Simulation summary

formula & case & theory & remark & result \\
\hline
amorphous HfO2 film surface with an areal OH density of 6.7/nm² & reaction [C5H7O2]* + HfCp2Me2 → Me* + [C5H7O2]Hf(C5H5)2Me* (HfCp2Me2 = bis(cyclopentadienyl)dimethylhafnium) at a full inhibitor layer of acetylacetone (enol) (bound by Hacac + OH* → C5H7O2* + H2O; 3.3 per nm²), less one molecule per cell,, in-plane cell area 1.19 nm², pressure of the gas 10 Pa & transition-state theory on rev-vdW-DF2//r2SCAN+rVV10 & not checked against measurements; an unconfirmed saddle; one patch of a glass that a learned potential made; with estimated vibrations & Arrhenius activation energy of the reaction from the adsorbed state (250 °C) 1.49 eV; log10 of the rate constant of the reaction from the adsorbed state in s⁻¹ (250 °C) -3.1; log10 of the forward rate per site in s⁻¹, ignoring the reverse reaction (250 °C) -12.7 \\
amorphous SiO2 film surface with an areal OH density of 4.1/nm² & reaction O-H* + MoO2Cl2 → O-MoO2Cl* + HCl at a full inhibitor layer of butyltrihydroxysilane (bound by Si(nBu)(OH)3 + H* → SiC4H11O2* + H2O; 2.8 per nm²), less one molecule per cell,, in-plane cell area 1.45 nm², pressure of the gas 10 Pa & transition-state theory on rev-vdW-DF2//r2SCAN+rVV10 & not checked against measurements; one patch of a glass that a learned potential made; the slab has a lower form; with estimated vibrations & Arrhenius activation energy of the reaction from the adsorbed state (400 °C) 0.42 eV; log10 of the rate constant of the reaction from the adsorbed state in s⁻¹ (400 °C) 10.1; log10 of the reverse rate constant in s⁻¹ (400 °C) 9.6; log10 of the reaction probability per collision (400 °C) -2.6 \\
pristine Cu(111) & reaction Ru(tmm)(CO)3 → Ru(tmm)(CO)2* + CO* (Ru(tmm)(CO)3 = tricarbonyl(trimethylenemethane)ruthenium) at a full inhibitor layer of pyridine (bound by pyridine → C5H4N* + ½ H2; 4.7 per nm²), less one molecule per cell,, in-plane cell area 1.48 nm², pressure of the gas 10 Pa & transition-state theory on rev-vdW-DF2//r2SCAN+rVV10 & not checked against measurements; an unconfirmed saddle; the inhibitors move aside, over an unknown barrier; with estimated vibrations & Arrhenius activation energy of the reaction from the adsorbed state (250 °C) 1.99 eV; log10 of the rate constant of the reaction from the adsorbed state in s⁻¹ (250 °C) -6.1; log10 of the reverse rate constant in s⁻¹ (250 °C) 10.4; log10 of the forward rate per site in s⁻¹, ignoring the reverse reaction (250 °C) -15.9 \\
amorphous Al2O3 film surface with an areal OH density of 7.2/nm² & reaction [CH3S]* + MoO2Cl2 → Cl* + [CH3S]MoO2Cl at a full inhibitor layer of methanethiol (bound by MeSH + OH* → CH3S* + H2O; 4.5 per nm²), less one molecule per cell,, in-plane cell area 1.11 nm², pressure of the gas 10 Pa & transition-state theory on optB88-vdW//r2SCAN+rVV10 & not checked against measurements; one patch of a glass that a learned potential made; the slab has a lower form; with estimated vibrations & Arrhenius activation energy of the reaction from the adsorbed state (400 °C) 1.09 eV; log10 of the rate constant of the reaction from the adsorbed state in s⁻¹ (400 °C) 5.6; log10 of the reverse rate constant in s⁻¹ (400 °C) 6.7; log10 of the rate constant of desorption of the gaseous product in s⁻¹ (400 °C) 12.9; log10 of the reaction probability per collision (400 °C) -3.2 \\